alpha-quartz SiO2 in P3_221, silicon–oxygen divacancy (V_Si–V_O), spin state with total moment 1 μB for defect charge +1 and 0 μB for defect charge 0 by DFT-HSE06 (remark: one charge is never the lowest (negative U); from an extrapolated curve; such barriers missed their lab check, and real ones can be far lower) → classical hole trapping barrier from configuration-coordinate potential energy curves, defect charge 0 before capture 0.04 eV, ΔE_b for h⁺ capture (Marcus), initial charge state 0 0.06 eV
β-Si3N4, vacancy–germanium complex (V_N–Ge_Si), 3-fold Si-coordinated N site, mean distance 1.74 Å, total magnetic moment 0 μB for q = +1 and 1 μB for q = 0, metastable configuration for q = 0 by HISS + one-dimensional multiphonon theory with HSE06 coupling (remark: other routes probably dominate; depends on where the coupling is taken; such values missed their lab check badly, and real capture can be far faster) → direct nonradiative multiphonon electron capture cross section at T = 300 K, initial charge state +1 9.3e-21 cm²